{"formula": "Fe3AsO6", "sg": "P1", "xc": "r²SCAN+U", "density [g/cm³]": 5.46}